Calculations on the initial uptake of (cyclopentadienyl)tris(dimethylamido)hafnium after the inhibitor butylphosphonic acid (100 Pa; a full layer wherever it stays) on Cu(111) (clean) vs. a-SiO2 (4.1 OH nm⁻²) (precursor pressure at the surface 10 Pa) with transition-state theory on rev-vdW-DF2//r2SCAN+rVV10 (no better than guessing on published processes) (remark: this method missed its lab check on sticking probabilities; first steps on ideal surfaces, not a film's selectivity; one patch of a glass that a learned potential made; the limits are for a further step that takes 1 s or no time; the slab has a lower form; this approach missed its lab check on selectivity; uptake on Cu(111) is rough; uptake on SiO2 is rough) yield a lower limit of the common logarithm of the Cu(111)-to-SiO2 uptake-rate ratio at 150 °C of -36.4, a lower limit of the common logarithm of the Cu(111)-to-SiO2 uptake-rate ratio at 250 °C of -29.0, a lower limit of the common logarithm of the Cu(111)-to-SiO2 uptake-rate ratio at 350 °C of -23.9, an upper bound for the uptake rate on Cu(111) relative to that on SiO2, as log10, at 150 °C of 0.7, an upper bound for the uptake rate on Cu(111) relative to that on SiO2, as log10, at 250 °C of 1.0 and an upper bound for the uptake rate on Cu(111) relative to that on SiO2, as log10, at 350 °C of 1.3.